Calculated properties

CsYW2O8 (space group P-3m1) by r2SCAN => electron effective mass 1.18 m0
AgBO2 (space group C2/c) by r2SCAN+rVV10 => electron effective mass 0.69 m0
AgMgZnGaS4 (space group I-4) by HSE06 => electron effective mass 0.22 m0
ordered Cd0.5Zn0.5Sn0.5Ge0.5O2 (space group Pm) by rSCAN => electron effective mass 0.33 m0
strontium hexafluorogermanate (space group Fm-3m) by rev-vdW-DF2 => electron effective mass 0.67 m0
NaAlS2 (space group C2/c) by PBEsol => electron effective mass 0.27 m0
KLiMgSe2 (space group I-4m2) by MVS => electron effective mass 0.28 m0
Rb2SrMgBi2 (space group P-4m2) by r2SCAN => electron effective mass 0.12 m0
CaTl2SnSe4 (space group I-42m) by HSE06 => electron effective mass 0.50 m0
sodium azide (space group I4/mcm) by r2SCAN => electron effective mass 0.98 m0
CsZnSb (space group P-6m2) by PBEsol => electron effective mass 0.05 m0
MgZn5S4Se2 (space group P3m1) by r2SCAN => electron effective mass 0.19 m0
ordered BeZnS1.25Se0.75 (space group R3m) by PBEsol => electron effective mass 0.26 m0
RbNa2H3 (space group Immm) by r2SCAN+D3(BJ) => electron effective mass 0.67 m0
Ca3NbVO8 (space group Cm) by vdW-DF-C09 (remark: doubtful) => electron effective mass 3.38 m0
ZnAl6SnN8 (space group P-42m) by PBEsol => electron effective mass 0.27 m0